Compound & Space group & Functional & Result \\
\hline
Ca2AlBiO6 & I4/m & r2SCAN+D3(BJ) & formation energy -2.52 eV per atom \\
Sc3Sb2 & R-3m & r2SCAN & density 4.856 g/cm³; mean distance to the nearest neighbour 2.894 Å; lattice constant a 6.484 Å; lattice constant c 21.33 Å; mean distance from the Sb site to its first shell of neighbours 3.063 Å \\
Ga4C3 & R-3m & r2SCAN0 & computed smallest direct gap 3.158 eV \\
Ga4BAs5 & I-4m2 & PET-OMAD-S (machine-learned potential) & formation energy -0.15 eV per atom \\